First-principles data

compound  space group  system  functional  remark  result
zinc-blende Si0.5Ge0.5  -  boron replacing silicon next to a silicon monovacancy, an ordered alloy, charge 0, spin 1/2, about Cs symmetry, nucleus: Si with 4 Ge at 2.39 to 2.44 Å, 5.91 Å from the atom with the most spin, mean of 2 alike  PBEsol on HSE06 geometries  -  net spin on the atom (in its Voronoi cell) 0.031 electrons
non-crystalline In–Ga–Zn oxide with [In]:[Ga]:[Zn] = 1:3:2  -  O atom (of those within 4 Å) whose 1s level changes most at an O vacancy (charge +2)  HSE06 on r2SCAN geometries  such values missed their lab check; a learned potential made the glass; some sites include a lasting rearrangement of the glass  size of the quadrupole coupling C_Q of ¹⁷O (mean over the 3 sites where it's bonded to 1 In and 2 Ga) 5.40 MHz; size of the quadrupole coupling C_Q of ¹⁷O (mean over the 3 sites where it's bonded to 1 In, 2 Ga and 1 Zn) 2.34 MHz
XeF2 adsorbed on the clean Ti(0001) surface  -  coverage 0.84 per nm², reacted: split into Xe (unbound) and 2 × F (on Ti), 2 Xe-F bonds opened  r2SCAN+rVV10  the slab's magnetism is unchecked; the slab's magnetism is probably much exaggerated; some Bader basins are ill defined  net Bader charge on the adsorbate's original atoms -1.64 e
near-interfacial interstitial H in a stack of nitrided SiO2 on the polar faces of 4H-SiC  -  1.1 Å into the amorphous SiO2 from interface 1, the Si face, (0001), of 4H-SiC against nitrided SiO2, bonded to 1 C at charge +2, bonded to 1 Si at charge -1, Fermi level at the VBM of 4H-SiC, against H2 molecules  DFT (r2SCAN)  one site in one model; not checked against measurements  formation energy (charge +1) -1.92 eV; formation energy (charge 0) -0.55 eV; formation energy (charge -1) 1.14 eV
low quartz (SiO2)  -  nitrogen replacing oxygen next to a hydrogen interstitial, charge -1, spin 1/2, about C1 symmetry, nucleus: Si with 4 O at 1.66 to 1.70 Å, 2.29 Å from the atom with the most spin  DD-PBE0 on HSE06 geometries  this charge is never the stable one; the isotropic part lacks core polarization  isotropic ²⁹Si hyperfine coupling a -606 MHz; axial ²⁹Si hyperfine coupling b (A∥ = a + 2b) -33.7 MHz
wurtzite GaN doped with Zn on 6.25% of cation sites and charge-compensated by vacancies on 2.08% of the N sites  -  zero stress, single Ga45Zn3N47 SQS, homogeneous polarization switching via the nonpolar h-BN-like phase  DFT (r2SCAN)  not checked against measurements  switching barrier 448.4 meV per formula unit; energy of the reversed state relative to the start, with the dopants left in place 10.8 meV per formula unit
near-interface trivalent silicon (two Si back bonds, one O back bond), HfO2 on Si(001)  -  0.4 Å into the Si from interface 1, the upper (001) face of Si against HfO2, total charge 0, reaction: Si• + HF → Si-F + H  hybrid DFT (HSE06)  one path at one site in one model; the released atom ends up bonded, not free; an end point may not be fully relaxed; the path dips below its start; the reactants have a lower arrangement; not checked against measurements  reaction energy (final less initial state) -1.00 eV
lone Au atom on a substrate-free pristine 1H-WSe2 single layer  -  adatom at its adsorption site, supercell with 81 sheet atoms  r2SCAN+rVV10  -  highest filled level relative to the vacuum (on the atom's side) -5.04 eV; lowest empty level relative to the vacuum (on the atom's side) -4.47 eV
an antiparallel bilayer of ZrSe2 midway between AbC AcB and AbC BaC stacking  -  under a vertical pressure of 1 GPa, sites lettered from the bottom, anions in capitals  optB86b-vdW  not checked against measurements; sensitive to the choice of valence shells  energy (enthalpy) relative to AbC AcB stacking 19.03 meV per unit cell; interlayer spacing between the facing atomic planes 3.020 Å
vacuum-separated HfO2 (010) slab containing 5 cation layers and constructed from the monoclinic structure (space group P21/c)  -  clean surface  r2SCAN+rVV10  not checked against measurements; it may have no barrier to the lower form; only metastable  effective coordination number in cation layer 1 (counted from the face with the higher vacuum level) 5.3; effective coordination number in cation layer 2 (counted from the face with the higher vacuum level) 6.5; effective coordination number in cation layer 3 (counted from the face with the higher vacuum level) 6.6; effective coordination number in cation layer 4 (counted from the face with the higher vacuum level) 6.7; effective coordination number in cation layer 5 (counted from the face with the higher vacuum level) 4.7
pristine cobalt (0001) substrate  -  surface Co atom (bonded to 9 Co, and to F of the adsorbate; 0.1 Å above the adsorbate-free surface's top heavy atom; one of 3 alike) beside intact adsorbed MoF6, areal coverage of 1.19 per square nanometer  RPBE ΔSCF on r2SCAN+rVV10 geometries  its lab check passed, but had no case like this; its calibration, in a metal, may not carry over; at best metastable, as a reacted form is lower; about the mean of a spin-split line  core-level Co 2p3/2 binding energy (from the Fermi level, calibrated to one measured line) 778.12 eV
zircon-type HfSiO4  -  phosphorus replacing silicon next to a hydrogen interstitial, charge 0, Cs symmetry, local vibrational mode: the 2nd highest of 6, a bend or wag of H across its bond to P  DFT (r2SCAN)  -  harmonic wavenumber 1534 cm-1; harmonic wavenumber (¹⁸O in place of ¹⁶O at an O 1.63 Å from the defect's P) 1532 cm-1
[In(H2O)6]^3+ + C8H4O4^2- = [In(C8H5O4)(OH)(H2O)4]^+ + H2O (aqueous)  -  ligand, in any protonation state: phthalate  ωB97M-V/SMD//B3LYP-D4 with no outer waters  this method missed its lab check; the method's mean absolute error on like measurements is 8.1 log units  log10 of the binding constant at 25 °C 16.5; standard Gibbs energy of reaction at 25 °C -94.2 kJ/mol
CuAu-I ordered InGaAs2  P-4m2  vacancy of In next to interstitial H, an ordered alloy, in its lowest form at each charge  DFT (r2SCAN)  not checked against measurements  relaxation volume (charge 0) -19.1 Å³; slope of the formation energy with tensile biaxial strain in the (001) plane (charge 0) 180 meV/%; slope of the formation energy with tensile strain under uniaxial stress along [100] of the tetragonal cell (charge 0, minimum over orientations) 22 meV/%; slope of the formation energy with tensile strain under uniaxial stress along [100] of the tetragonal cell (charge 0, maximum over orientations) 155 meV/%
reaction Al(C2H5)3* → Al(C2H5)2* + C2H5* on Al-terminated RuAl(100) precovered with 4.7 C2H5 per nm²  -  simulation cell of 1.07 nm² in the surface plane  harmonic transition-state theory on RPBE//rev-vdW-DF2  the barrier may be too high, as the path starts above the reactants' lowest state; the layer rearranges into a higher form than its reference, and a lower one may exist; may be too fast, as any rise to the separated fragments isn't counted; the reactant is unbound in this method, so this means little  log10 of the forward rate constant in s⁻¹ (200 °C) -22.1; log10 of the forward rate constant in s⁻¹ (300 °C) -16.6; log10 of the forward rate constant in s⁻¹ (400 °C) -12.8
Sn replacing Ga, plus added H, near the interface of an amorphous Al2O3 layer on amorphous InGaZnO4  -  d_int = 2.5 Å (in a-InGaZnO4, from interface #1)  DFT (r2SCAN)  one site in one model; includes a wider rearrangement of the stack; not checked against measurements  binding energy (positive if bound) relative to a free H atom (Fermi level at the VBM of amorphous InGaZnO4) 4.62 eV; binding energy (positive if bound) relative to a free H atom (Fermi level at mid-gap of amorphous InGaZnO4) 3.86 eV; binding energy (positive if bound) relative to a free H atom (Fermi level at the CBM of amorphous InGaZnO4) 3.11 eV
underdense amorphous InGaZnO4 of density 4.75 g/cm³  -  Ga atom (bonded to 4 O; 3.56 Å from the defect) at interstitial H (charge -1; as a hydroxyl; nearest metals Zn at 2.5 Å, In at 2.7 Å, In at 2.7 Å, Ga at 2.9 Å and Ga at 3.6 Å)  DFT (r2SCAN)  such values missed their lab check; a learned potential made the glass; it may ionize in a larger cell; metals trap two of the electrons, and in HSE06 such forms are almost never as stable as charge +1  quadrupole coupling C_Q of ⁷¹Ga 25.1 MHz; field-gradient asymmetry η 0.55
Si4O5N2 in non-crystalline form  -  one HF molecule, lowest-energy solute site in one amorphous cell, centred 2.69 Å from the nearest atom of the solute-free host, minimum solute–host separation r(H–N) = 1.73 Å  r2SCAN+rVV10  not checked against measurements; a learned potential made the glass; for the intact gas, which may also react with the glass  solution energy (from the free gas, negative if bound) -0.59 eV; zero-point correction to the solution energy 0.07 eV
*HCO → *CH + *O on Ir(111) predosed with oxygen to 7.8 atoms nm⁻²  -  simulation cell of 1.03 nm² in the surface plane  RPBE//rev-vdW-DF2  -  activation barrier from the adsorbed reactant 1.96 eV; reverse activation barrier from the separately adsorbed products 0.94 eV; energy of the transition state less that on the clean surface, both relative to the gas 1.33 eV
amorphous Al2O3 surface with an OH density of 7.2 nm⁻²  -  reaction C11H19O2* + H* → Hthd at a full inhibitor layer of 2,2,6,6-tetramethyl-3,5-heptanedione (enol) (bound by Hthd + OH* → C11H19O2* + H2O; 1.8 per nm²), lateral cell area: 1.11 nm²  transition-state theory on rev-vdW-DF2//r2SCAN+rVV10  r2SCAN+rVV10 missed its lab check on layers' densities and losses; one patch of a glass that a learned potential made; the slab has a lower form  Arrhenius activation energy of desorption of the gaseous product (250 °C) 1.23 eV; log10 of the rate constant of desorption of the gaseous product in s⁻¹ (250 °C) 6.6
short-circuited VN(111)/HfO2(001)/VN(111) capacitor with a polar Pca2_1 film and N-terminated electrodes  -  8 cation planes thick, rock-salt VN strained to fit the film, abrupt single-domain model, polarization counted from cubic fluorite, at the interface that the polarization points away from  r2SCAN+rVV10  not checked against measurements; an electrode reconstructed; the film reconstructed here  areal density of contacts from the film's Hf to the electrode's V 12.7 per nm²; shortest length of contacts from the film's Hf to the electrode's V 2.84 Å; mean length of contacts from the film's Hf to the electrode's V 3.50 Å
hydrogen-free silicon oxycarbide glass with 9 atomic percent carbon (simulated as Si42C10O64)  -  one CO2 molecule, at one cell's bottleneck, in a ring of 6 Si, 2 C and 4 O atoms, centred 1.61 Å from the nearest atom of the undisturbed glass, closest contact O to O 2.32 Å, at the transition state  r2SCAN+rVV10  the glass is a bond-switching model; for the intact gas, which may also react with the glass  Bader charge of the molecule -0.07 e; longest bond length in the molecule 1.171 Å; largest displacement of an atom of the glass 0.77 Å; strain energy of the glass 1.17 eV
Cl replacing Si at the Σ5 (310) symmetric tilt boundary about [001] in fluorite-structured NiSi2  -  A = 0.92 nm² per solute  DFT-PBEsol  not checked against measurements; the solute relaxes over 1 Å off that site  segregation energy from a substitutional site in bulk NiSi2 (negative if bound) (most stable site) -1.45 eV
Ge-H oxidation of GeH2(GeH3)-H (Ge cluster model) by CH3COOOH(aq)  -  3 additional explicit water molecules, 1 M etchant, single-step oxidation  ωB97M-V/C-PCM//B3LYP-D4  this method missed its lab check; B3LYP-D4 and ωB97M-V disagree, so the saddle may be misplaced; probably too high, as this functional overestimates saddles with a long O-O bond; ωB97M-V's barriers for Ge and SiGe are far above those from measured etch rates  Gibbs energy barrier at 25 °C (largest rise from the reactants or any minimum reached first) 145.7 kJ/mol; log10 of the Eyring rate per bond in s⁻¹ (25 °C, 1 mol/L of etchant) -12.7
Be–C pair (neutral atoms, isolated)  -  lowest electronic state found, positive when C carries the partial positive charge  scalar-relativistic r2SCAN  -  dipole moment (0.6 Å apart) -2.46 D; dipole moment (0.7 Å apart) -2.64 D; dipole moment (0.8 Å apart) -2.58 D; dipole moment (0.9 Å apart) -2.51 D; dipole moment (1 Å apart) -2.58 D; dipole moment (1.1 Å apart) -4.03 D
Te-substitutional Sn in freestanding ML 2H-MoTe2  -  -  hybrid DFT (HSE06)  such sites, shapes and spins missed their lab check  net spin moment (charge +1) 1 μB; distance from the Sn atom to its nearest neighbour, Mo (charge +1) 2.98 Å; Bader charge of the Sn atom (charge +1) 0.35 e; distance from the Sn atom to its nearest neighbour, Mo (charge 0) 2.96 Å; Bader charge of the Sn atom (charge 0) 0.27 e; net spin moment (charge -1) 1 μB
zinc-blende AlSb  -  carbon replacing aluminum, +1 charge state, 1 × 10²⁰ defects per cm³, excluding phonon scattering by free carriers  r2SCAN + T-matrix and Boltzmann transport  this method missed its lab check on dopants that give free carriers; the defect's scattering is probably a little low  mean phonon-defect scattering rate from the force-constant change alone (0.5 THz) 0.015 ns⁻¹; mean phonon-defect scattering rate from the force-constant change alone (1 THz) 0.46 ns⁻¹; mean phonon-defect scattering rate from the force-constant change alone (1.5 THz) 9.0 ns⁻¹; mean phonon-defect scattering rate from the force-constant change alone (2 THz) 48 ns⁻¹; mean phonon-defect scattering rate from the force-constant change alone (3 THz) 88 ns⁻¹
NO on Pt(111)  -  simulation cell of 1.29 nm² in the surface plane  optB88-vdW//rev-vdW-DF2  -  mean adsorption energy per adsorbate (negative if bound) (12.4 per nm²) -1.38 eV
cubic Y2O3  Ia-3  Mn on Y's site, in its lowest form at each charge  DFT (r2SCAN)  not checked against measurements  transition level above valence band (0/-1) 2.39 eV; pressure coefficient of the transition level's height above the valence band (0/-1) 49 meV/GPa; pressure coefficient of the transition level's depth below the conduction band (0/-1) -21 meV/GPa
Si-terminated MoSi2(10-11) slab (hexagonal bulk structure) with MoOBr2 adsorbed  -  -  optB88-vdW//rev-vdW-DF2  the same calculation in rev-vdW-DF2 missed its lab check on binding energies  harmonic free energy of adsorption at 10 Pa (200 °C) -2.92 eV; harmonic free energy of adsorption at 10 Pa (300 °C) -2.62 eV; harmonic free energy of adsorption at 10 Pa (400 °C) -2.31 eV
4H-SiC  P63mc  Mn on Si's site, 4H polytype, charge 0, spin 3/2, on the hexagonal site of Si, about C3v symmetry  DD-PBE0 on HSE06 geometries  may be spin-contaminated  net spin on all the C atoms -0.33 electrons; net spin on all the Mn atoms 3.13 electrons; net spin on all the Si atoms 0.19 electrons
the reaction SiBr* → Br* + Si* on Si-terminated HfSi(210) (axes b < c < a)  -  -  harmonic transition-state theory on RPBE//rev-vdW-DF2  -  log10 of the forward rate constant in s⁻¹ (200 °C) 11.2; log10 of the forward rate constant in s⁻¹ (300 °C) 11.4; log10 of the forward rate constant in s⁻¹ (400 °C) 11.6; log10 of the backward rate constant in s⁻¹ (300 °C, per site at unit coverages) 6.8